Within DFT-LDA, the (11-20) surface of wurtzite CdS (P63mc) (8.4 Å film) (remark: doubtful: it includes the strain energy of another functional's geometry) is found to have a surface energy per unit area of 0.46 J m-2.